DFT results

CaMg2As2 [P-3m1] by DFT (r2SCAN) → modulus of rigidity 40.6 GPa, Young's modulus (Y) 97.7 GPa, ν 0.20, mass density 3.40 g/cm³, bulk modulus under hydrostatic loading 54.6 GPa, elastic anisotropy (universal index) 0.04 [measured: density = 3.4 g/cm³ (Al2CaSi2 type, X-ray density)]
LaPd5Sn2 [Immm] by DFT (r2SCAN) → average atomic basin volume of lanthanum from Bader analysis 22.5 Å³, average atomic basin volume of palladium from Bader analysis 19.5 Å³, average atomic basin volume of tin from Bader analysis 19.2 Å³
K3AmAs2S8 [C2/c] by r2SCAN+rVV10 → site-resolved magnetic moment (Am) 5.87 μ_B
BaPtTe [P-6m2] by r2SCAN+rVV10 → spectral reflectance R(λ) at 450 nm 41 %, spectral reflectance R(λ) at 550 nm 45 %, spectral reflectance R(λ) at 633 nm 38 %, spectral reflectance R(λ) at 650 nm 37 %
Rb2Na2BaBi2 [R-3m] by r2SCAN+rVV10 → enthalpy of formation -0.68 eV/atom
La2Cu2Si3 [Cmcm] by DFT (r2SCAN) → Si–Si nearest-neighbor distance 2.38 Å, NN Cu–Si separation 2.43 Å, NN La–Si separation 3.06 Å
ZnInCrS4 [Imma] by DFT (r2SCAN) → volume per atom 19.7 Å³ per atom
BaSrYNbO6 [P222] by DFT (r2SCAN) → Ba 5p electron count per atom (filled states) 5.9, mean energy of the filled barium 5p states measured from the valence band edge -10.55 eV, Y 4d electron count per atom (filled states) 1.3, mean energy of the filled yttrium 4d states measured from the valence band edge -2.32 eV, Nb 4d electron count per atom (filled states) 2.5, mean energy of the filled niobium 4d states measured from the valence band edge -3.23 eV
Sc3IrIn3Sn2 [P-62m] by DFT (r2SCAN) → modulus of rigidity 44.2 GPa, Young's modulus (Y) 112 GPa, ν 0.27, mass density 7.58 g/cm³, bulk modulus under hydrostatic loading 81.8 GPa, elastic anisotropy (universal index) 0.08
WCoPt6 [C2/m] by DFT (r2SCAN) → PDOS(EF) of tungsten 5d orbitals per eV per atom of W 0.71, PDOS(EF) of cobalt 3d orbitals per eV per atom of Co 0.58, PDOS(EF) of platinum 5d orbitals per eV per atom of Pt 0.50
SmBi2O4Cl [P4/mmm] by DFT (r2SCAN) → bulk elastic modulus 75 GPa
K2YNb5O15 [Cmmm] by r2SCAN shifted to the HSE06 gap → photon energy hν at the 1 per micron onset of direct absorption 3.90 eV, calculated absorption onset energy minus bandgap 0.81 eV, photon energy hν at the 10 per micron onset of direct absorption 4.10 eV, direct absorption coefficient at 589 nm 0.00 per μm, photovoltaic efficiency limit of a 0.5 μm film from direct optical transitions 0.1 %